Calculated properties

Calculations on rhombohedral Cu3NbSeS3 (R3m, #160) with r2SCAN + spin-orbit coupling yield an a-axis electrical conductivity per relaxation time σ/τ of the undoped material at 900 K of 0.00031 ×10¹⁸ per Ω m s and an intrinsic c-axis conductivity per unit relaxation time (σc/τ) at T = 900 K of 0.00033 ×10¹⁸ per Ω m s.
Calculations on orthorhombic sodium germanate (Cmc21, #36) with r2SCAN (remark: signs depend on the cell's orientation) yield a piezoelectric charge coefficient d15 of 3.1 pC/N, a piezoelectric charge coefficient d24 of 2.5 pC/N, a piezoelectric charge coefficient d31 of 2.8 pC/N, a piezoelectric charge coefficient d32 of 6.4 pC/N and a piezoelectric charge coefficient d33 of -14.3 pC/N.
With r2SCAN, we obtain for rhombohedral silver indium sulfide (R-3m, #166) (at a temperature of 300 K) a frequency at 50% cumulative lattice thermal conductivity for 100 nm grains of 70 cm⁻¹ and a frequency at 90% cumulative lattice thermal conductivity for 100 nm grains of 192 cm⁻¹.
Calculations on rhombohedral Ba2PtCu (R3m, #160) with PBEsol + spin-orbit coupling yield a resistivity ρa at T = 300 K of 43 μΩ-cm and an electrical resistivity along the c axis at 300 K of 41 μΩ-cm.